Q: What does time-dependent LDA give for LiBaP (No. 194)?
A: The energy loss at the strongest EEL peak by time-dependent density functional theory is 22.3 eV.

Q: What does r²SCAN give for Sr3Ca3P2Cl6 (No. 199)?
A: The formation energy per atom is -2.33 eV/atom.

Task: estimate the anisotropic Eliashberg theory in PBEsol result for Sn2AsSe (No. 166).
Answer: Tc obtained by solving the anisotropic Eliashberg equations 10.3 K

Task: estimate the r²SCAN result for Sc2Ni2B3C2 (I4/mmm).
Answer: net magnetization 0.00 μ_B/atom

Task: estimate the r²SCAN result for MgB8O6 (No. 12).
Answer: mean atomic volume 8.6 Å³/atom

Task: estimate the GGA-PBEsol result for OsO2Cl (No. 123).
Answer: computed band gap Eg 0.00 eV

Task: estimate the r2SCAN+rVV10 result for CsBaP (No. 216).
Answer: formation energy per atom -0.73 eV/atom

Q: What does HSE06 give for Ba3In2P4 (No. 15)?
A: The computed band gap Eg is 1.82 eV.

Task: estimate the r²SCAN result for ReAsTe (No. 31).
Answer: calculated density 10.72 g/cc, energy relative to competing phases 130 meV/atom and cohesive energy 4.25 eV/atom

Task: estimate the r2SCAN+rVV10 result for LiAlO2 (No. 92).
Answer: lowest zone-center optical phonon frequency 123 cm-1 and wavenumber of the highest vibrational mode at the Brillouin zone center with TO–LO splitting 945 cm-1

Q: What does r²SCAN give for Li2TiCu (No. 129)?
A: The net magnetization is 0.00 μ_B/atom.

Q: What does HSE06 give for Sn2SeCl2 (No. 164)?
A: The computed smallest direct gap is 1.50 eV.

Q: What does r2SCAN, of the electrons alone, at long wavelengths give for BeP2O6 (No. 96)?
A: The birefringence δ is 0.007 and the optical index n is 1.565.

Q: What does r2SCAN+rVV10 give for Na2(NO3)(OH) (P1)?
A: The energy relative to competing phases is 26 meV/atom.

Task: estimate the r²SCAN result for K3P4F3 (P2/m).
Answer: calculated density 2.71 g/cc, energy relative to competing phases 80 meV/atom and cohesive energy 3.55 eV/atom

Q: What does r²SCAN give for Li2CaGeO4 (No. 31)?
A: The computed band gap Eg is 4.90 eV.